Computed values

At the CCSD(T)//PBE0-D3(BJ) level, the gas-phase reaction Si(OEt)4 + NH3 → Si(NH2)(OEt)3 + EtOH (remark: not checked against measurements; the barrier from the reactants' complex may be much higher) shows an activation enthalpy at 298 K (one step, from separated reactants) of 123.5 kJ/mol.
At the ωB97X-D3(BJ) level, the product complex of the gas-phase silylation CoCp2 + SiH4 → Co(SiH3)Cp + CpH (multiplicity: doublet) shows an entropy at 298 K and 1 bar relative to the separated reactants of -140.6 J/(mol K), a C-Si distance (additional bond between the two reactants) of 2.71 Å, a C-Si Mayer bond order (additional bond between the two reactants) of 0.24, a total Hirshfeld charge on the first reactant's atoms of 0.07 e and a net spin population on the first reactant's atoms of 1.05.
At the transition-state theory with Eckart tunneling on r2SCAN-D4//ωB97X-D3(BJ) level, the gas-phase reaction CH3CH2OH + Si(NH2)4 → NH3 + Si(NH2)3(OCH2CH3) (second reactant: a molecular model of an amino group; surface modeled: silicon nitride) (remark: not checked against measurements) shows a log10 of the rate constant in cm³ molecule⁻¹ s⁻¹ (100 °C, high-pressure limit) of -22.2, a log10 of the rate constant in cm³ molecule⁻¹ s⁻¹ (200 °C, high-pressure limit) of -20.6, a log10 of the rate constant in cm³ molecule⁻¹ s⁻¹ (300 °C, high-pressure limit) of -19.6 and a log10 of the rate constant in cm³ molecule⁻¹ s⁻¹ (400 °C, high-pressure limit) of -18.9.
According to PBE0-D3(BJ) on r2SCAN+rVV10 geometries, one He atom in ZrSiO₄ glass (energetically preferred site in one glass model, centered 2.56 Å from the nearest atom of the unperturbed network, closest approach He–O at 2.63 Å) (remark: not checked against measurements; a learned potential made the glass) has a solution energy (from the free gas, negative if bound) of 0.00 eV.
According to r2SCAN+rVV10, single Cu atom on freestanding 1H-MoSe₂ monolayer with one Se vacancy in the top Se layer (relaxed adsorption configuration, approached from below) has a Bader charge of Cu of 0.44 e, a Hirshfeld moment of Cu of 0.03 μB, a net spin moment of 1 μB, a shortest Cu-Se distance of 2.31 Å and a shortest Cu-Mo distance of 2.71 Å.
At the PBE0-D3(BJ) level, gaseous ReCp(CO)2(PMe3) shows a dipole moment of 4.96 D, a HOMO energy of -5.85 eV, a computed HOMO-LUMO gap of 5.43 eV, a zero-point energy of 570.6 kJ/mol, a standard entropy at 298 K of 533 J/(mol K) and a harmonic wavenumber of the strongest infrared band of 1981 cm-1.
According to B2GP-PLYP-D3(BJ)//ωB97X-D3(BJ), the gas-phase dissociation Zr(NH2)(NMe2)2 → Zr(NMe2)2 + NH2 (remark: not checked against measurements; a ground state's spin is unsure) has a bond dissociation energy at 0 K of 4.50 eV.
At the HSE06 level, V_O near the a-HfO₂/a-In₃GaZn₂O₈ interface (6.4 Å deep in a-In₃GaZn₂O₈, measured from interface 1) (remark: one site in one model; one charge is only metastable; the glass itself may hold the carrier; a lower structure may be missing; this method missed its lab check) shows a transition level above valence band of amorphous In3GaZn2O8 (+2/0) of 2.84 eV.
At the ωB97M-V//ωB97X-D3(BJ) level, gaseous SeF⁺ (cation of: selenium monofluoride) shows a ground-state spin multiplicity of 3.
According to rev-vdW-DF2, *CH₂C(CH)CH₂ → *CH₂CCH₂ + *CH on the Si-terminated (112) facet of tetragonal-phase WSi₂ (remark: not checked against measurements; the surface itself rearranges) has a reaction energy (each species adsorbed separately) of 0.17 eV.
At the HSE06 level, Se_{O} in α-quartz silica (charge +1, spin 1/2, about C1 symmetry, nucleus: O with 2 Si at 1.59 to 1.64 Å, 3.0 Å from the atom with the most spin) shows a principal ¹⁷O hyperfine value (smallest in size) of 2.13 MHz, a principal ¹⁷O hyperfine value (middle in size) of 2.33 MHz, a principal ¹⁷O hyperfine value (largest in size) of -9.19 MHz and a core-polarization part of the isotropic ¹⁷O hyperfine coupling of 2.92 MHz.
According to optB88-vdW//r2SCAN+rVV10, the reaction Si-H* + SiH3Cl → Si-SiH3* + HCl on Si(110), with one H on each top Si atom (1.25 nm² cell) (remark: not checked against measurements) has a reaction energy (from the separated reactants to the adsorbed products) of 0.48 eV, a reaction energy (from the separated reactants to the separated products) of 0.67 eV and a desorption energy of the gaseous product of 0.19 eV.
At the r2SCAN on r2SCAN+rVV10 geometries level, the reaction Si-CH3 + HBr → Si-Br + CH4 of one molecule with one Si-CH3 bond in Si₃₆N₂₂C₂₈H₅₄ model of a-SiCN:H at 39 at% H (one representative reaction site, r(Si–C) = 1.87 Å, first shell of attacked Si: 1 H + 3 C, of leaving C: 3 H + 1 Si, at 105°, 113° and 114° from the C–Si bond) (remark: not checked against measurements; the glass is a bond-switching model) shows an energy of the molecule beside the bond before it reacts (relative to the free gas and the empty glass) of 0.16 eV.
According to HSE06 + Boltzmann transport with a constant relaxation time, BaRu2Ge2 (Fddd) (r2SCAN structure, axes a < b < c) (remark: the same calculation in r2SCAN missed its lab check on Hall coefficients for a constant mean free path; the mean Hall coefficient's sign depends on the scattering that is assumed; so anisotropic that a polycrystal's value can lie far from the mean) has an ordinary weak-field Hall coefficient at 295 K (negative if electron-like) (field along a) of 12.5 ×10⁻¹⁰ m³/C, an ordinary weak-field Hall coefficient at 295 K (negative if electron-like) (field along b) of -2.32 ×10⁻¹⁰ m³/C, an ordinary weak-field Hall coefficient at 295 K (negative if electron-like) (field along c) of -74.4 ×10⁻¹⁰ m³/C and an ordinary weak-field Hall coefficient at 295 K (negative if electron-like) (averaged over directions) of -21.4 ×10⁻¹⁰ m³/C.
According to r2SCAN-D4/SMD//B3LYP-D4, the aqueous cleavage of the Ge-Ge bond of GeH2(GeH3)-GeH3 (a cluster model of germanium) by HF with HCl (direct mechanism with no adduct intermediate, 3 additional explicit waters, preformed etchant complex at 1 mol/L) (remark: this method missed its lab check) has a Gibbs energy of the reactant complex relative to the separated reactants (25 °C) of 32.3 kJ/mol, a Gibbs energy of the transition state relative to the separated reactants (Ge-F forms, Ge-Ge breaks and 2 H transfers, 25 °C) of 153.8 kJ/mol and a Gibbs energy of the product complex relative to the separated reactants (25 °C) of 40.8 kJ/mol.
At the rev-vdW-DF2//r2SCAN+rVV10 level, the reaction Ru(tmm)(CO)3 → Ru(tmm)(CO)2* + CO* (Ru(tmm)(CO)3 = tricarbonyl(trimethylenemethane)ruthenium) at a full inhibitor layer of acetylacetone (enol) (bound by Hacac → C5H7O2* + ½ H2; 2.7 per nm²) on bare (0001) face of cobalt (supercell area of 1.47 nm²) (remark: not checked against measurements; the inhibitors move aside, over an unknown barrier) shows a reaction energy (from the separated reactants to the adsorbed products) of -0.09 eV.